compound  system  theory  remark  overall free-energy barrier ΔG‡ (25 °C, largest climb from the reactants or any earlier minimum) [kJ mol⁻¹]
the aqueous cleavage of the Si-C bond of Si(OH)3-CH3 (a cluster model of a low-k organosilicate) by HF  2 further explicit waters, etchant at 1 mol/L, an alternative to the lowest path found, associative path  PBE0-D3(BJ)/SMD//B3LYP-D4  this method missed its lab check  170.0